With r²SCAN, we obtain for Ca2La2Co (P4/mmm) a number of 5d electrons per lanthanum atom in filled states of 2.5, an occupied La 5d band centre relative to E$_F$ of -1.37 eV, a number of 4f electrons per lanthanum atom in filled states of 0.2, an occupied La 4f band centre relative to E$_F$ of -1.16 eV, a number of 3d electrons per cobalt atom in filled states of 8.0 and an occupied Co 3d band centre relative to E$_F$ of -1.62 eV.

Calculations on U2SbN2 (I4/mmm) with r²SCAN yield a real part ε$_1$ of the complex permittivity for 633 nm light of 11 and an imaginary dielectric function ε$_2$(633 nm) of 13.

With r2SCAN+rVV10, we obtain for TiHSeCl (R3m) a H quadrupolar coupling constant C$_Q$ (absolute value) of 0.047 MHz, a highest H NQR frequency of 0.035 MHz, a principal component of the electric field gradient at the selenium site of -6.22 ×10²¹ V/m², a Se quadrupolar asymmetry parameter η$_Q$ of 0.00, a principal component of the electric field gradient at the chlorine site of 2.51 ×10²¹ V/m² and a Cl quadrupolar asymmetry parameter η$_Q$ of 0.00.

Calculations on NaGa(NH$_2$)$_4$ (P2$_1$/c, monoclinic) with HSE06 yield a theoretical smallest valence-to-conduction band separation at the same k-point of 4.52 eV and a theoretical band gap with SOC of 4.50 eV.

Calculations on KGeON (Pca2$_1$, orthorhombic) with r²SCAN yield a shear modulus of 38.3 GPa, a modulus of elasticity in tension of 99.6 GPa, a negative ratio of transverse to axial strain of 0.30, a volumetric mass density of 3.88 g/cm³, an inverse volume compressibility of 81.2 GPa and a Ranganathan–Ostoja-Starzewski anisotropy index of 1.5.

Calculations on Cs$_2$TlVF$_6$ (R-3m, rhombohedral) with r2SCAN+U yield an elastic constant C$_{11}$ of 60.1 GPa, an elastic constant C$_{12}$ of 28.4 GPa, an elastic constant C$_{13}$ of 33.7 GPa, an elastic constant C$_{33}$ of 53.7 GPa, an elastic constant C$_{44}$ of 20.2 GPa and an elastic constant C$_{14}$ of -7.2 GPa.

Calculations on brannerite-type CuV$_2$O$_6$ (C2/m, monoclinic) with r²SCAN yield an electron effective mass for density of states calculations of 22 m₀, a conduction band effective density of states N$_c$ at 300 K of 2.6e+21 per cm³, an energy offset of the next same-spin conduction band of 1.09 eV, a hole effective mass of 6.8 m₀, a hole DOS effective mass of 6.6 m₀ and a VB effective density of states at 300 K of 4.2e+20 per cm³.

Calculations on Cs2RbInBi2 (Ibam) with r2SCAN+rVV10 yield a number of 5p electrons per cesium atom in filled states of 6.0, a centroid of the occupied Cs 5p PDOS (E$_{VBM}$ = 0) of -9.71 eV, a number of 4p electrons per rubidium atom in filled states of 6.0, a centroid of the occupied Rb 4p PDOS (E$_{VBM}$ = 0) of -12.29 eV, a number of 5s electrons per indium atom in filled states of 1.2 and a centroid of the occupied In 5s PDOS (E$_{VBM}$ = 0) of -4.86 eV.